DFT results

Within CCSD(T) with measured sublimation enthalpies, the reaction Mo(C6H6)(CO)3(g) + 3/2 O2(g) → Mo(s) + C6H6(g) + 3 CO2(g) is found to have a reaction enthalpy at 298 K of -7.97 eV.